Calculated properties

With r2SCAN, we obtain for cubic zinc telluride (ZnTe) (F-43m, cubic) a shear modulus (Hill average) of 25.25 GPa, a Young's modulus (Hill average) of 64.82 GPa, an elastic constant C11 of 71.76 GPa, an elastic constant C12 of 38.96 GPa, an elastic constant C44 of 33.72 GPa and a Poisson's ratio (Hill average) of 0.283. When ZnTe (F-43m) is measured, the shear modulus is 23.5 GPa, the Young's modulus is 64 GPa (zincblende, isotropic polycrystal average), the C11 is 71.3 GPa (300 K), the C12 is 40.7 GPa (cubic), the C44 is 31.2 GPa (300 K) and the Poisson's ratio is 0.3. Calculations on In4AlP5 (R3m) with PET-MAD-S 1.6 (machine-learned potential) yield a shear modulus (Hill average) of 32.53 GPa, a Young's modulus (Hill average) of 84.06 GPa, a Poisson's ratio (Hill average) of 0.292, a Vickers hardness (empirical estimate) of 4.913 GPa, a longitudinal speed of sound in a polycrystal of 5.062 km/s and a transverse speed of sound in a polycrystal of 2.744 km/s. With PET-OMat-S (machine-learned potential), we obtain for trigonal Co2Rh (P-3m1, trigonal) a shear modulus (Hill average) of 104.6 GPa, a Young's modulus (Hill average) of 264.8 GPa, an elastic constant C11 of 359.9 GPa, an elastic constant C12 of 114.1 GPa, an elastic constant C13 of 92.84 GPa and an elastic constant C33 of 374.5 GPa. Calculations on rhombohedral Cu5Ni2 (R-3m, rhombohedral) with PET-OMat-S (machine-learned potential) yield a shear modulus (Hill average) of 64.38 GPa, a Young's modulus (Hill average) of 170.4 GPa, an elastic constant C11 of 275.4 GPa, an elastic constant C12 of 115.0 GPa, an elastic constant C13 of 94.93 GPa and an elastic constant C33 of 285.7 GPa. With PET-MAD-S 1.6 (machine-learned potential), we obtain for SrPb2Al3Ge3H3 (R3) a shear modulus (Hill average) of 25.47 GPa, a Young's modulus (Hill average) of 62.80 GPa, a highest zone-centre vibration of the computed cell of 1432 cm⁻¹, a Poisson's ratio (Hill average) of 0.233, a longitudinal speed of sound in a polycrystal of 3.618 km/s and a transverse speed of sound in a polycrystal of 2.135 km/s. With r2SCAN, we obtain for rock-salt ZnO (Fm-3m) a shear modulus (Hill average) of 74.52 GPa, a Young's modulus (Hill average) of 198.1 GPa, an elastic constant C11 of 261.8 GPa, an elastic constant C12 of 158.7 GPa, an elastic constant C44 of 95.39 GPa and a Poisson's ratio (Hill average) of 0.329. Experimentally, ZnO (P63mc) has a Young's modulus of 123 GPa. Experimentally, ZnO (wurtzite, P63mc) has a Poisson's ratio of 0.35 (single crystal, average computed from measured stiffnesses). Experimentally, ZnO (zincite, P63mc) has a shear modulus of 44.2 GPa (polycrystal, 298 K, 99% dense, ultrasonic interferometry). Calculations on monoclinic ordered SnSi0.5Ge2.5Pb (C2, monoclinic) with MACE-MPA-0 (machine-learned potential) yield a shear modulus (Hill average) of 16.99 GPa, a Young's modulus (Hill average) of 44.62 GPa, a highest zone-centre vibration of the computed cell of 261.0 cm⁻¹ and an energy of mixing from Sn2Si3Ge5 and Sn2Pb3Ge5 in the C2 structure of 8.186 meV/atom. Calculations on tetragonal Sn2Si5C (P-42m, tetragonal) with PET-OMat-S (machine-learned potential) yield a shear modulus (Hill average) of 31.79 GPa, a Young's modulus (Hill average) of 84.27 GPa, a highest zone-centre vibration of the computed cell of 541.9 cm⁻¹, a Poisson's ratio (Hill average) of 0.326, a Vickers hardness (empirical estimate) of 4.800 GPa and a longitudinal speed of sound in a polycrystal of 5.585 km/s. With PET-MAD-S 1.6 (machine-learned potential), we obtain for monoclinic Ga3In3Sb5As (Cm, monoclinic) a shear modulus (Hill average) of 24.77 GPa, a Young's modulus (Hill average) of 63.11 GPa, a highest zone-centre vibration of the computed cell of 223.5 cm⁻¹, an energy of mixing from InGaSb2 and InGaAs2 in the R3m structure of -2.997 meV/atom, a Poisson's ratio (Hill average) of 0.274 and a Vickers hardness (empirical estimate) of 3.741 GPa. Calculations on monoclinic Fe2CdSr2BaO6 (Cm, monoclinic) with SevenNet-l3i5 (machine-learned potential) yield a shear modulus (Hill average) of 42.10 GPa, a Young's modulus (Hill average) of 107.6 GPa, a highest zone-centre vibration of the computed cell of 491.2 cm⁻¹, an energy of mixing from Sr3CdFe2O6 and Ba3CdFe2O6 in the C2/m structure of 8.289 meV/atom, a Poisson's ratio (Hill average) of 0.278 and a longitudinal speed of sound in a polycrystal of 4.928 km/s. With PET-OMat-S (machine-learned potential), we obtain for monoclinic CoRuSi2 (P21, monoclinic) a shear modulus (Hill average) of 94.50 GPa and a Young's modulus (Hill average) of 245.5 GPa. Calculations on rhombohedral AlFeLa2O6 (R-3, rhombohedral) with MACE-MPA-0 (machine-learned potential) (remark: not the ground state) yield a shear modulus (Hill average) of 81.00 GPa, a Young's modulus (Hill average) of 208.7 GPa, an elastic constant C11 of 282.9 GPa, an elastic constant C12 of 122.7 GPa, an elastic constant C13 of 93.70 GPa and an elastic constant C33 of 293.7 GPa.